Computed values

HfO$_2$ (space group Pca2$_1$), titanium dopant on a hafnium site next to an aluminum dopant on a hafnium site, energetically preferred configuration in each charge state by r2SCAN (remark: the pair may not be bound; the supercell may bias an open shell's anisotropy; not checked against measurements) => lowest of the three principal elastic dipole components, charge -2, Fermi level pinned to the VBM (positive = lattice dilation) -6.8 eV, intermediate principal value of the force dipole tensor (elastic dipole, positive for dilation of the crystal) in the -2 charge state, E$_F$ at the valence band top -0.5 eV, maximum eigenvalue of the elastic dipole tensor P$_{ij}$ for q = -2 and E$_F$ = E$_{VBM}$ (positive = expansive) 6.8 eV
monoclinic ZrO2 (space group P21/c), Ta on Zr's site next to Y on Zr's site, in its lowest form at each charge by HSE06 (remark: the supercell may bias an open shell's anisotropy; not checked against measurements) => lowest of the three principal elastic dipole components, charge +1, Fermi level pinned to the VBM (positive = lattice dilation) 2.8 eV, intermediate principal value of the force dipole tensor (elastic dipole, positive for dilation of the crystal) in the +1 charge state, E$_F$ at the valence band top 4.5 eV, maximum eigenvalue of the elastic dipole tensor P$_{ij}$ for q = +1 and E$_F$ = E$_{VBM}$ (positive = expansive) 4.9 eV
theta-Al$_2$O$_3$, hafnium dopant on an aluminum site next to a fluorine dopant on an oxygen site, energetically preferred configuration in each charge state by HSE06 (remark: the supercell may bias an open shell's anisotropy; not checked against measurements) => lowest of the three principal elastic dipole components, charge -1, Fermi level pinned to the VBM (positive = lattice dilation) 16.0 eV, intermediate principal value of the force dipole tensor (elastic dipole, positive for dilation of the crystal) in the -1 charge state, E$_F$ at the valence band top 20.6 eV, maximum eigenvalue of the elastic dipole tensor P$_{ij}$ for q = -1 and E$_F$ = E$_{VBM}$ (positive = expansive) 21.5 eV
4H-SiC, nitrogen interstitial next to a silicon antisite on the carbon site, energetically preferred configuration in each charge state by DD-r2SCAN (remark: the pair may not be bound; not checked against measurements) => lowest of the three principal elastic dipole components, charge -1, Fermi level pinned to the VBM (positive = lattice dilation) 30.7 eV, intermediate principal value of the force dipole tensor (elastic dipole, positive for dilation of the crystal) in the -1 charge state, E$_F$ at the valence band top 34.2 eV, maximum eigenvalue of the elastic dipole tensor P$_{ij}$ for q = -1 and E$_F$ = E$_{VBM}$ (positive = expansive) 49.7 eV
alpha-quartz SiO$_2$, hydrogen interstitial next to a magnesium dopant on a silicon site, energetically preferred configuration in each charge state by DD-r2SCAN (remark: the supercell may bias an open shell's anisotropy; not checked against measurements) => lowest principal elastic dipole moment at charge 0 (positive sign: defect expands the lattice) 0.8 eV, intermediate eigenvalue of the elastic dipole tensor in charge state 0 (positive for lattice expansion) 4.2 eV, maximum eigenvalue of the elastic dipole tensor P$_{ij}$ for q = 0 (positive = expansive) 10.7 eV
monoclinic Ga$_2$O$_3$, lithium interstitial next to an iron dopant on a gallium site, energetically preferred configuration in each charge state by HSE06 (remark: the supercell may bias an open shell's anisotropy; not checked against measurements) => lowest of the three principal elastic dipole components, charge +1, Fermi level pinned to the VBM (positive = lattice dilation) 2.8 eV, intermediate principal value of the force dipole tensor (elastic dipole, positive for dilation of the crystal) in the +1 charge state, E$_F$ at the valence band top 6.8 eV, maximum eigenvalue of the elastic dipole tensor P$_{ij}$ for q = +1 and E$_F$ = E$_{VBM}$ (positive = expansive) 13.0 eV
rhombohedral perovskite LaAlO$_3$, nitrogen dopant on an oxygen site next to a fluorine dopant on an oxygen site, energetically preferred configuration in each charge state by DD-r2SCAN (remark: rough, as the host's stress is far from linear; not checked against measurements) => lowest principal elastic dipole moment at charge 0 (positive sign: defect expands the lattice) 1.6 eV, intermediate eigenvalue of the elastic dipole tensor in charge state 0 (positive for lattice expansion) 2.8 eV, maximum eigenvalue of the elastic dipole tensor P$_{ij}$ for q = 0 (positive = expansive) 7.9 eV
AlN, beryllium dopant on an aluminum site next to a boron dopant on an aluminum site, energetically preferred configuration in each charge state by HSE06 (remark: not checked against measurements) => lowest principal elastic dipole moment at charge 0 (positive sign: defect expands the lattice) -17.9 eV, intermediate eigenvalue of the elastic dipole tensor in charge state 0 (positive for lattice expansion) -16.2 eV, maximum eigenvalue of the elastic dipole tensor P$_{ij}$ for q = 0 (positive = expansive) -10.9 eV
cubic Y$_2$O$_3$ (space group Ia$\bar{3}$), hafnium dopant on an yttrium site next to a calcium dopant on an yttrium site, energetically preferred configuration in each charge state by r2SCAN (remark: the supercell may bias an open shell's anisotropy; unreliable, as a carrier is only weakly bound; not checked against measurements) => lowest of the three principal elastic dipole components, charge -1, Fermi level pinned to the VBM (positive = lattice dilation) -4.2 eV, intermediate principal value of the force dipole tensor (elastic dipole, positive for dilation of the crystal) in the -1 charge state, E$_F$ at the valence band top -3.6 eV, maximum eigenvalue of the elastic dipole tensor P$_{ij}$ for q = -1 and E$_F$ = E$_{VBM}$ (positive = expansive) -0.9 eV
cubic Sc$_2$O$_3$ (space group Ia$\bar{3}$), nitrogen dopant on an oxygen site next to an aluminum dopant on a scandium site, energetically preferred configuration in each charge state by DD-r2SCAN (remark: the pair may not be bound; not checked against measurements) => lowest of the three principal elastic dipole components, charge -1, Fermi level pinned to the VBM (positive = lattice dilation) -7.2 eV, intermediate principal value of the force dipole tensor (elastic dipole, positive for dilation of the crystal) in the -1 charge state, E$_F$ at the valence band top -6.8 eV, maximum eigenvalue of the elastic dipole tensor P$_{ij}$ for q = -1 and E$_F$ = E$_{VBM}$ (positive = expansive) -3.4 eV
GaN, iron dopant on a gallium site next to a calcium dopant on a gallium site, energetically preferred configuration in each charge state by HSEsol (remark: not checked against measurements) => lowest principal elastic dipole moment at charge 0 (positive sign: defect expands the lattice) 9.1 eV, intermediate eigenvalue of the elastic dipole tensor in charge state 0 (positive for lattice expansion) 14.6 eV, maximum eigenvalue of the elastic dipole tensor P$_{ij}$ for q = 0 (positive = expansive) 15.2 eV
diamond (C), carbon self-interstitial next to aluminum on a lattice site, energetically preferred configuration in each charge state by DD-r2SCAN => lowest of the three principal elastic dipole components, charge -2, Fermi level pinned to the VBM (positive = lattice dilation) 34.8 eV, intermediate principal value of the force dipole tensor (elastic dipole, positive for dilation of the crystal) in the -2 charge state, E$_F$ at the valence band top 47.3 eV, maximum eigenvalue of the elastic dipole tensor P$_{ij}$ for q = -2 and E$_F$ = E$_{VBM}$ (positive = expansive) 99.6 eV